DFT results

Q: What does HSE06 + SOC give for CuGePS (space group R3m)?
A: The ni(300 K) is 9.5e+13 per cm³, the ni(600 K) is 1.4e+17 per cm³ and the ni(900 K) is 2.2e+18 per cm³.

Q: What does r2SCAN + SOC give for Ba2Zn2P2O (space group C2/m) (remark: The undoped crystal's own electrons and holes change the coefficient by 10 μV/K or more up to 10¹⁸ per cm³ at 900 K, and the second set's often at heavier doping and lower temperature too. Those values hang on the gap, and on giving electrons and holes the same relaxation time. r2SCAN usually makes a gap too narrow. HSE06 gives these bands a gap of 1.61 eV)?
A: The ni(600 K) is 5.6e+14 per cm³ and the ni(900 K) is 5.6e+16 per cm³.

Q: What does r2SCAN + SOC give for costibite (CoSbS) (remark: The undoped crystal's own electrons and holes change the coefficient by 10 μV/K or more up to 10²⁰ per cm³ at 300 K, up to 10²⁰ at 600 K and up to 10²⁰ at 900 K, and the second set's often at heavier doping and lower temperature too. Those values, of which some even have their sign reversed, hang on the overlap, and on giving electrons and holes the same relaxation time. r2SCAN can close a real gap. HSE06 gives these bands a gap of 0.58 eV)?
A: The ni(300 K) is 4.2e+19 per cm³, the ni(600 K) is 9.9e+19 per cm³ and the ni(900 K) is 1.9e+20 per cm³.

Task: estimate the HSE06 + SOC result for eta-TiNi3 (space group P63/mmc).
Answer: ni(300 K) 1.4e+21 per cm³, ni(600 K) 1.4e+21 per cm³ and ni(900 K) 1.5e+21 per cm³

Task: estimate the HSE06 + SOC result for the ruthenium bromide RuBr3 (space group Pmmn).
Answer: ni(600 K) 1.9e+16 per cm³ and ni(900 K) 1.1e+18 per cm³

Q: What does HSE06 + SOC give for HgZnTe2 (space group I-42d)?
A: The ni(600 K) is 3.4e+15 per cm³ and the ni(900 K) is 8.9e+16 per cm³.

Task: estimate the r2SCAN + SOC result for the indium sulfide InS (space group P-6m2).
Answer: ni(900 K) 1.3e+16 per cm³

Q: What does r2SCAN + SOC give for IrSiTe (space group P21/c) (remark: The undoped crystal's own electrons and holes change the coefficient by 10 μV/K or more up to 10¹⁸ per cm³ at 900 K, and the second set's often at heavier doping and lower temperature too. Those values hang on the gap, and on giving electrons and holes the same relaxation time. r2SCAN usually makes a gap too narrow. HSE06 gives these bands a gap of 1.51 eV)?
A: The ni(600 K) is 3.3e+15 per cm³ and the ni(900 K) is 3.2e+17 per cm³.

Task: estimate the HSE06 + SOC result for Ba2SiTe4 (space group P2_1/m).
Answer: ni(900 K) 4.2e+15 per cm³

Task: estimate the r2SCAN + SOC result for the tantalum arsenide TaAs2 (space group C2/m) (remark: The undoped crystal's own electrons and holes change the coefficient by 10 μV/K or more up to 10²⁰ per cm³ at 300 K, up to 10²⁰ at 600 K and up to 10²¹ at 900 K, and the second set's often at heavier doping and lower temperature too. Those values, of which some even have their sign reversed, hang on the overlap, and on giving electrons and holes the same relaxation time. r2SCAN can close a real gap. HSE06 gives these bands no gap).
Answer: ni(300 K) 1.1e+20 per cm³, ni(600 K) 1.6e+20 per cm³ and ni(900 K) 2.3e+20 per cm³

Task: estimate the HSE06 + SOC result for Al2GeTe4 (space group I-4).
Answer: ni(600 K) 2.3e+16 per cm³ and ni(900 K) 7.3e+17 per cm³

Q: What does HSE06 + SOC give for the mercury cadmium sulfide Hg2CdS3 (space group Cmc2_1)?
A: The ni(600 K) is 9.2e+14 per cm³ and the ni(900 K) is 5e+16 per cm³.

Task: estimate the HSE06 + SOC result for the strontium zinc nitride SrZn2N2 (space group P-3m1).
Answer: ni(900 K) 1.2e+15 per cm³

Q: What does r2SCAN + SOC give for the magnesium phosphide MgP2 (space group P4_32_12)?
A: The ni(900 K) is 1.2e+16 per cm³.

Task: estimate the HSE06 + SOC result for the cadmium beryllium telluride Cd4BeTe5 (space group I-4).
Answer: ni(900 K) 4.9e+14 per cm³

Q: What does HSE06 + SOC give for ThOSe (space group P4/nmm)?
A: The ni(900 K) is 7.2e+15 per cm³.

Q: What does r2SCAN + SOC give for Ba2Ca2P2O (space group I4/mmm) (remark: The undoped crystal's own electrons and holes change the coefficient by 10 μV/K or more up to 10¹⁸ per cm³ at 900 K, and the second set's often at heavier doping and lower temperature too. Those values hang on the gap, and on giving electrons and holes the same relaxation time. r2SCAN usually makes a gap too narrow. HSE06 gives these bands a gap of 1.09 eV)?
A: The ni(600 K) is 1.7e+16 per cm³ and the ni(900 K) is 4.6e+17 per cm³.

Task: estimate the r2SCAN + SOC result for BiSbTe3 (space group P2/m) (remark: The undoped crystal's own electrons and holes change the coefficient by 10 μV/K or more up to 10¹⁹ per cm³ at 300 K, up to 10²⁰ at 600 K and up to 10²⁰ at 900 K, and the second set's often at heavier doping and lower temperature too. Those values hang on the gap, and on giving electrons and holes the same relaxation time. r2SCAN usually makes a gap too narrow. HSE06 gives these bands a gap of 0.12 eV).
Answer: ni(300 K) 1.5e+18 per cm³, ni(600 K) 1.4e+19 per cm³ and ni(900 K) 4e+19 per cm³

Task: estimate the r2SCAN + SOC result for SrAgSeF (space group P4/nmm).
Answer: ni(900 K) 7.3e+15 per cm³

Q: What does HSE06 + SOC give for NbCoSn (space group F-43m)?
A: The ni(900 K) is 9.3e+16 per cm³.

Task: estimate the HSE06 + SOC result for SbS2 (space group C2/m).
Answer: ni(900 K) 4.4e+16 per cm³

Q: What does r2SCAN + SOC give for the lanthanum palladium oxide La4PdO7 (space group C2/m) (remark: The undoped crystal's own electrons and holes change the coefficient by 10 μV/K or more up to 10¹⁸ per cm³ at 600 K and up to 10²⁰ at 900 K, and the second set's often at heavier doping and lower temperature too. Those values, of which some even have their sign reversed, hang on the gap, and on giving electrons and holes the same relaxation time. r2SCAN usually makes a gap too narrow. HSE06 gives these bands a gap of 2.17 eV)?
A: The ni(600 K) is 3.4e+17 per cm³ and the ni(900 K) is 5.7e+18 per cm³.

Task: estimate the r2SCAN + SOC result for cubic antiperovskite Ca3BiN (remark: The undoped crystal's own electrons and holes change the coefficient by 10 μV/K or more up to 10¹⁸ per cm³ at 600 K and up to 10¹⁹ at 900 K, and the second set's often at heavier doping and lower temperature too. Those values hang on the gap, and on giving electrons and holes the same relaxation time. r2SCAN usually makes a gap too narrow. HSE06 gives these bands a gap of 0.63 eV).
Answer: ni(300 K) 2.5e+15 per cm³, ni(600 K) 3.7e+17 per cm³ and ni(900 K) 2.7e+18 per cm³

Task: estimate the HSE06 result for the thulium nickel arsenide Tm2NiAs2 (space group P6_3/mmc).
Answer: ni(300 K) 6.4e+20 per cm³, ni(600 K) 7e+20 per cm³ and ni(900 K) 7.8e+20 per cm³

Q: What does r2SCAN + SOC give for chalcopyrite CdGeAs2 (space group I-42d) (remark: The undoped crystal's own electrons and holes change the coefficient by 10 μV/K or more up to 10¹⁹ per cm³ at 600 K and up to 10¹⁹ at 900 K, and the second set's often at heavier doping and lower temperature too. Those values, of which some even have their sign reversed, hang on the gap, and on giving electrons and holes the same relaxation time. r2SCAN usually makes a gap too narrow. HSE06 gives these bands a gap of 0.52 eV)?
A: The ni(300 K) is 3.7e+16 per cm³, the ni(600 K) is 5.5e+17 per cm³ and the ni(900 K) is 2.1e+18 per cm³.

Task: estimate the HSE06 + SOC result for BaLaAgTe2Se (space group Cmcm).
Answer: ni(900 K) 7.6e+15 per cm³

Task: estimate the r2SCAN + SOC result for the silver copper indium telluride AgCuIn2Te4 (space group I-4) (remark: The undoped crystal's own electrons and holes change the coefficient by 10 μV/K or more up to 10¹⁸ per cm³ at 600 K and up to 10¹⁹ at 900 K, and the second set's often at heavier doping and lower temperature too. Those values, of which some even have their sign reversed, hang on the gap, and on giving electrons and holes the same relaxation time. r2SCAN usually makes a gap too narrow. HSE06 gives these bands a gap of 0.75 eV).
Answer: ni(300 K) 6.3e+15 per cm³, ni(600 K) 3.7e+17 per cm³ and ni(900 K) 2.1e+18 per cm³

Q: What does HSE06 + SOC give for Cu2BeGeTe4 (space group I-4)?
A: The ni(300 K) is 3.4e+14 per cm³, the ni(600 K) is 1.7e+17 per cm³ and the ni(900 K) is 2.1e+18 per cm³.

Q: What does r2SCAN + SOC give for the bismuth magnesium telluride Bi2MgTe4 (space group R-3m) (remark: The undoped crystal's own electrons and holes change the coefficient by 10 μV/K or more up to 10¹⁸ per cm³ at 300 K, up to 10¹⁹ at 600 K and up to 10²⁰ at 900 K, and the second set's often at heavier doping and lower temperature too. Those values, of which some even have their sign reversed, hang on the gap, and on giving electrons and holes the same relaxation time. r2SCAN usually makes a gap too narrow. HSE06 gives these bands a gap of 0.16 eV)?
A: The ni(300 K) is 2.7e+17 per cm³, the ni(600 K) is 3.5e+18 per cm³ and the ni(900 K) is 1.4e+19 per cm³.

Q: What does HSE06 + SOC give for Ag2BeSnSe4 (space group I-42m)?
A: The ni(600 K) is 2.8e+16 per cm³ and the ni(900 K) is 6.1e+17 per cm³.

Task: estimate the r2SCAN + SOC result for the barium silver bismuth telluride BaAgBiTe3 (space group P2_1/m) (remark: The undoped crystal's own electrons and holes change the coefficient by 10 μV/K or more up to 10¹⁸ per cm³ at 300 K, up to 10¹⁹ at 600 K and up to 10²⁰ at 900 K, and the second set's often at heavier doping and lower temperature too. Those values, of which some even have their sign reversed, hang on the gap, and on giving electrons and holes the same relaxation time. r2SCAN usually makes a gap too narrow. HSE06 gives these bands a gap of 0.54 eV).
Answer: ni(300 K) 1.1e+17 per cm³, ni(600 K) 5e+18 per cm³ and ni(900 K) 2.2e+19 per cm³

Q: What does HSE06 + SOC give for Cd2Si2As3P (space group C2)?
A: The ni(900 K) is 7.8e+14 per cm³.